Q: What does PBEsol (partly with r2SCAN force constants) + T-matrix and Boltzmann transport give for a Rh atom occupying a C lattice site in 4H-silicon carbide (4H, C(k) site, q = +1, defect concentration 1×10²⁰ cm⁻³, free-carrier scattering neglected, directionally averaged) (remark: the same calculation in r2SCAN missed its lab check on dopants that give free carriers; from a small supercell, whose images affect the defect strongly)?
A: The lattice thermal conductivity at 300 K (with only the defect's mass change) is 159 W/(m K).